| crystal | space group | case | method | result |
|---|---|---|---|---|
| calcium lanthanum bismuth oxide Ca2LaBiO6 | No. 148 | - | r²SCAN | E_f -2.62 eV per atom |
| inverse Heusler CoFe2Ge | - | biaxial ε∥ = -2%, (110) plane | GGA-PBEsol | theoretical band gap Eg 0.00 eV |
| TaV3Pd4 intermetallic | No. 25 | - | PET-OMAD-S (machine-learned potential) | average volume per atom 14.4 A^3/atom |
| BaCl6Si | No. 225 | - | PET-MAD-S 1.6 (machine-learned potential) | E_f -1.70 eV per atom |